{"formula": "cleavage of the Ge–O bond by aqueous F⁻ in the Ge(OH)-OGeOH cluster model of GeO", "case": "3 additional explicit H₂O, etchant at 1 mol L⁻¹, associative reaction path", "xc": "ωB97M-V/SMD//B3LYP-D4", "remark": "this method missed its lab check; no saddle was found, so a constrained structure stands in for it", "electronic energy of the first transition state relative to the separated reactants (Ge-O forms) [kJ/mol]": -38.3}
{"formula": "Si(100)-(2×1)-H phase with all dimers doubly occupied as H–Si–Si–H", "case": "band of the bend of CH bonded to two C (mixed with the C-C stretch of CH bonded to two C; bend of CH bonded to two C and Si; the 4th highest in wavenumber of 7 such; one mode per cell) at the reacting site after the step Si-H* + CoCp2 → Si-C5H5* + CoH(C5H5), 1.2 nm² surface cell", "xc": "DFT (PBEsol)", "remark": "not checked against measurements; the product may have lower forms", "infrared intensity (per cell, field normal to the surface) [km/mol]": 5.1}
{"formula": "silylated SiO2 (α-cristobalite, (101) face) with 2.4 –OSi(CH₃)₃ and 2.4 residual OH per nm²", "case": "N atom (in a molecule with no bond to the surface; bonded to 2 C and Si; one of 3 alike) of intact adsorbed SiH(NMe2)3, coverage = 0.61/nm2", "xc": "r²SCAN ΔSCF on r²SCAN+rVV10 geometries", "remark": "not checked against measurements; one of several forms of this termination", "core-level N 1s binding-energy shift (relative to N bonded to 2 C and Si in gaseous SiH(NMe2)3) [eV]": -0.28, "initial-state part of the N 1s shift (relative to N bonded to 2 C and Si in gaseous SiH(NMe2)3) [eV]": 0.41, "final-state (screening) part of the N 1s shift (relative to N bonded to 2 C and Si in gaseous SiH(NMe2)3) [eV]": -0.69}
{"formula": "hydroxylated (-111) face of monoclinic-phase HfO2 with singly coordinated OH at 2.3 nm⁻² and bridging OH at 2.3 nm⁻²", "case": "band of the twist of CH2 bonded to two C (mixed with the rock of CH3 bonded to C; one mode per cell) at the reacting site after the step O-H* + Ru(EtCp)(dmpd) → O-Ru(EtCp)* + Hdmpd (dmpd = 2,4-dimethylpentadienyl), 1.3 nm² surface cell", "xc": "DFT (PBEsol)", "remark": "such values missed their lab check in r2SCAN+rVV10; the product may have lower forms", "harmonic wavenumber [cm-1]": 1235}
{"formula": "bare Al(111)", "case": "ordered monolayer of the phosphonic acid C12H11O3P (R-PO(OH)2 → RPO3H* + ½ H2, R = biphenyl-4-yl), 4.15 molecules per nm², 2 per cell", "xc": "optB88-vdW on rev-vdW-DF2 geometries", "remark": "not checked against measurements; a thicker slab binds a little more weakly; a proton has passed between the heads, so the equation gives their average form", "reaction energy per molecule (from the uncoated surface and the gas, negative if favourable) [eV]": -3.50}
{"formula": "4H-SiC", "sg": "P63mc", "case": "Ga on Si's site next to vanadium (V, which isn't a vacancy) on Si's site, 4H polytype, charge -1, spin 1/2, on the hexagonal site of Si and the quasi-cubic site of Si, about Cs symmetry", "xc": "PBEsol on HSE06 geometries", "net spin on all the C atoms [electrons]": -0.01, "net spin on all the Ga atoms [electrons]": 0.00, "net spin on all the Si atoms [electrons]": 0.10, "net spin on all the V atoms [electrons]": 0.91}
{"formula": "oxygen monovacancy in the near-interface region of nitrogen-incorporated SiO2 on the 4H-SiC polar faces", "case": "5.6 Å into the amorphous SiO2 from interface 1, the Si face, (0001), of 4H-SiC against nitrided SiO2, total charge 0, reaction: Si-Si + HF → Si-F + H-Si", "xc": "r²SCAN + harmonic transition-state theory", "remark": "one path at one site in one model; may include a change elsewhere in the stack; more than one step, with one saddle converged; only H's modes are counted; no tunnelling; not checked against measurements", "kinetic isotope effect on the forward rate, hydrogen over deuterium (at 125 °C)": 4.1, "kinetic isotope effect on the forward rate, hydrogen over deuterium (at 400 °C)": 2.5, "kinetic isotope effect on the reverse rate, hydrogen over deuterium (at 125 °C)": 2.6, "kinetic isotope effect on the reverse rate, hydrogen over deuterium (at 400 °C)": 1.9}
{"formula": "ordered In0.25Al0.75P", "sg": "P-43m, cubic", "case": "Cr-on-In substitution, chemically ordered alloy", "xc": "r2SCAN meta-GGA", "distance from the Cr atom to its nearest neighbour, P (charge -2) [Å]": 2.43, "displacement of the Cr atom from the lattice site (charge -2) [Å]": 0.00}